Calculated properties

Mn4GaAl [P-1, triclinic], neutral vacant Ga site, Ga-rich by r2SCAN => defect formation energy (no ionic relaxation) 1.99 eV, total magnetic moment change ΔM 1 Bohr magnetons